Calculated properties

- HfVGe, (001) film, about 7 Å thick (on the ordered crystal's own axes): DFT-PBEsol D(E) averaged from about 0.2 eV below to about 0.2 eV above EF 0.734 states/eV per atom
- TaSe2 (P63/mmc, No. 194), atomically thin sheet, 2 layers: optB88-vdW D(E) averaged from about 0.2 eV below to about 0.2 eV above EF 0.831 states/eV per atom
- CSi3 (11-20) (R3m, No. 160), 8.3 Å film: DFT-PBEsol D(E) averaged from about 0.2 eV below to about 0.2 eV above EF 0.284 states/eV per atom
- Cu5Co (001) (P2/m, No. 10), 6.2 Å film: DFT-r2SCAN D(E) averaged from about 0.2 eV below to about 0.2 eV above EF 0.490 states/eV per atom, electron spin polarization in an energy window around EF -20.23 %, largest local magnetic moment (spin contribution) 1.789 Bohr magnetons
- FeNiB2 (Pmn21), (010) surface, 5.1 Å film: revPBE (remark: doubtful) D(E) averaged from about 0.2 eV below to about 0.2 eV above EF 0.772 states/eV per atom
- Ti2VCN2 (P-3m1), (10-10) surface, 10.4 Å film: DFT-PBE (remark: doubtful) D(E) averaged from about 0.2 eV below to about 0.2 eV above EF 0.497 states/eV per atom
- Ge5Si2C (P3m1, No. 156): DFT-r2SCAN (remark: doubtful) D(E) averaged from about 0.2 eV below to about 0.2 eV above EF 0.084 states/eV per atom
- L12 Fe3Ni (Pm-3m), (111) surface, 4.1 Å film: DFT-PBEsol D(E) averaged from about 0.2 eV below to about 0.2 eV above EF 1.145 states/eV per atom, electron spin polarization in an energy window around EF -70.72 %, largest local magnetic moment (spin contribution) 2.684 Bohr magnetons
- Janus PtSSe: PBE+D3(BJ) (remark: doubtful) D(E) averaged from about 0.2 eV below to about 0.2 eV above EF 0.158 states/eV per atom
- TaZrC2 (11-20) (R-3m, No. 166), 6.4 Å film: DFT-PBE D(E) averaged from about 0.2 eV below to about 0.2 eV above EF 0.440 states/eV per atom
- YPtGa3 (I-4m2), (100) surface, 4.1 Å film: DFT-r2SCAN D(E) averaged from about 0.2 eV below to about 0.2 eV above EF 0.650 states/eV per atom
- Ti (110) (Fm-3m, No. 225), 5.7 Å film: DFT-PBE D(E) averaged from about 0.2 eV below to about 0.2 eV above EF 1.761 states/eV per atom
- Pd3Al2 (110) (I4/mmm, No. 139), 6.5 Å film: DFT-PBE (remark: doubtful) D(E) averaged from about 0.2 eV below to about 0.2 eV above EF 0.523 states/eV per atom
- Sn2Co, thin (101)-oriented layer, about 8 Å thick: DFT-PBEsol D(E) averaged from about 0.2 eV below to about 0.2 eV above EF 0.693 states/eV per atom
- CoAuSi2 (Pmn21), (100) surface, 5.2 Å film: DFT-PBEsol D(E) averaged from about 0.2 eV below to about 0.2 eV above EF 0.475 states/eV per atom
- NiCoSi2 (100) (Pmn21, No. 31), 6.3 Å film: DFT-PBE D(E) averaged from about 0.2 eV below to about 0.2 eV above EF 0.523 states/eV per atom
- NiCoIrSi6 (100) (Imm2, No. 44), 5.7 Å film: DFT-PBEsol D(E) averaged from about 0.2 eV below to about 0.2 eV above EF 0.422 states/eV per atom
- ordered W0.5Mo0.5GeSi (100) (C2/m, No. 12), 8.0 Å film: optB86b-vdW D(E) averaged from about 0.2 eV below to about 0.2 eV above EF 0.632 states/eV per atom
- Pt4Pd2Ge3 (Amm2, No. 38): DFT (LDA) D(E) averaged from about 0.2 eV below to about 0.2 eV above EF 0.206 states/eV per atom
- TlNa, thin (001)-oriented layer, about 8 Å thick, with Ag for the outermost Na: DFT-PBEsol D(E) averaged from about 0.2 eV below to about 0.2 eV above EF 0.701 states/eV per atom
- InBP2 (R3m, No. 160): vdW-DF-cx D(E) averaged from about 0.2 eV below to about 0.2 eV above EF 0.073 states/eV per atom
- Y2C electride (R-3m), (11-20) surface, 3.6 Å film: DFT-r2SCAN D(E) averaged from about 0.2 eV below to about 0.2 eV above EF 0.776 states/eV per atom
- WTa, thin (100)-oriented layer, about 8 Å thick: DFT-r2SCAN D(E) averaged from about 0.2 eV below to about 0.2 eV above EF 0.975 states/eV per atom
- MoTiGe2Si2 (100) (C2, No. 5), 6.3 Å film: DFT-PBE D(E) averaged from about 0.2 eV below to about 0.2 eV above EF 0.695 states/eV per atom
- CoAl5 (P2/m), (001) surface, 13.0 Å film: DFT-r2SCAN D(E) averaged from about 0.2 eV below to about 0.2 eV above EF 0.503 states/eV per atom
- Hf3C2N (001) (Immm, No. 71), 4.9 Å film: DFT-PBEsol D(E) averaged from about 0.2 eV below to about 0.2 eV above EF 0.626 states/eV per atom
- ordered W0.5Mo0.5 (C2/m, No. 12): DFT-PBEsol D(E) averaged from about 0.2 eV below to about 0.2 eV above EF 0.526 states/eV per atom
- NaTl-type ZnLi (Fd-3m, No. 227): PBE+D3(BJ) D(E) averaged from about 0.2 eV below to about 0.2 eV above EF 0.316 states/eV per atom, ⟨vF⟩ 9.937 10⁵ m/s
- MoP (P-6m2), (11-20) surface, 8.1 Å film: DFT (LDA) D(E) averaged from about 0.2 eV below to about 0.2 eV above EF 0.954 states/eV per atom
- MnSe (Fm-3m), (001) surface, 5.2 Å film: DFT-PBEsol (remark: not the ground state) D(E) averaged from about 0.2 eV below to about 0.2 eV above EF 0.505 states/eV per atom, electron spin polarization in an energy window around EF -19.36 %, largest local magnetic moment (spin contribution) 4.071 Bohr magnetons
- PtPI (P3m1, No. 156): PW91 D(E) averaged from about 0.2 eV below to about 0.2 eV above EF 0.421 states/eV per atom, ⟨vF⟩ 5.602 10⁵ m/s
- C11b Ni2Ta (001), 3.9 Å film: DFT-PBEsol D(E) averaged from about 0.2 eV below to about 0.2 eV above EF 1.274 states/eV per atom